- monoclinic zirconium oxide (space group P2_1/c), Sr atom occupying a Zr lattice site complexed with an O vacancy, charge -1, spin 1/2, on the O site with 3 Zr at a mean 2.09 Å, about C1 symmetry, nucleus: Zr with 7 O at 2.04 to 2.29 Å, 3.53 Å from the atom with the most spin: PBEsol on HSE06 geometries (remark: hardly checked against measurements for such a metal; much of the isotropic part may be the PAW potential's error; the isotropic part is numerically unsure by about 3 MHz; the orbital term is left out, and may be large; the isotropic part lacks core polarization) ⁹¹Zr isotropic hyperfine coupling constant -10.6 MHz